DFT results

TaNbC2 (P4/mmm) | LDA (remark: doubtful: it includes the strain energy of another functional's geometry) | formation energy -0.71 eV/atom
rhombohedral KO3Br (R3m, rhombohedral), rubidium-for-potassium substitution, 1 in 7 | r²SCAN+D3(BJ) (remark: doubtful: it includes the strain energy of another functional's geometry) | substitution energy -0.05 eV
SnGeS2 (Pmc2_1), atomically thin sheet, thickness of 2 layers | HSE06@PBE | theoretical smallest direct gap 2.011 eV
In2GaSb3 (Imm2), (010) surface plane, d_slab = 6.8 Å | PBEsol | surface energy 0.50 J/m2
NbSnS4 (P2/m), atomically thin sheet, layer count 1 | PBE+D3(BJ) | cleavage energy 0.42 J/m2
alpha-quartz GeO2 (P3221), (0001) surface, 7.7 Å film | PBE | electron affinity 5.60 eV
Al5InN6 (P31m), (10-10) surface, 14.4 Å film | HSE06@PBE | electron affinity 3.25 eV
Zn4SSeTe2 (Pm) | PBEsol | theoretical band gap 1.02 eV
beta-Ga2O3 (C2/m), (100) surface plane, d_slab = 11.9 Å | PBE | theoretical smallest direct gap 2.284 eV; vs lab value: bulk Ga2O3 (β, C2/m): smallest direct gap = 4.9 eV (ARPES)
wurtzite SiGe, Bi(Ge) center, 1 of 18 replaced | r2SCAN | lattice constant a 3.937 Å | lattice constant c 6.471 Å | mean distance from the doped site to its 4 nearest neighbours 2.650 Å | change in volume per atom 2.112 %
PdSeS (P21/c), (001) surface, 5.7 Å film | PBEsol | surface energy 0.59 J/m2
Rh2O3(II)-type In2O3 | PBE | formation energy -1.54 eV/atom; vs lab value: In2O3 (Ia-3): formation enthalpy = -934.5 kJ/mol, or -1.9371 eV/atom
ZrNbN2 (P-6m2), neutral Zr-on-Nb antisite, 36-atom cell | r2SCAN | density of states within about 0.4 eV of the Fermi level 0.374 states/eV per atom
monoclinic NaOH (P21/m), (010) surface, 15.2 Å film | PBE+D3 (remark: doubtful: it includes the strain energy of another functional's geometry) | surface energy 0.68 J/m2
Fe2GeSi (Pmn2_1), (010) surface plane, d_slab = 11.0 Å | PBEsol | work function 4.82 eV
W4SSe7 (Pm), neutral Se vacancy (site 3 of 7), 24-atom cell, from the pure elements | rev-vdW-DF2 (remark: doubtful: it includes the strain energy of another functional's geometry) | formation energy 2.96 eV